Simulation summary

crystal  space group  system  method  result
C16H18O6  P-1  -  r2SCAN+rVV10 shifted to the HSE06 gap  Abbe number 8.2
potassium triniobate (KNb3O8)  Cmcm  substitutional Hf impurity at the Nb site, site 4c at 0 0.76 0.25  r2SCAN with HSE06 band edges  transition level above valence band (0/-1) 1.25 eV; transition level below conduction band (0/-1) 2.87 eV